{"formula": "trigonal ordered ZnCl₁.₅Br₀.₅", "sg": "P3m1", "xc": "LDA", "K0 [GPa]": 35}
{"formula": "rhombohedral ordered Sn₀.₃₇₅Si₀.₆₂₅", "sg": "R3m", "xc": "PET-MAD-S 1.6 (machine-learned potential)", "K0 [GPa]": 64}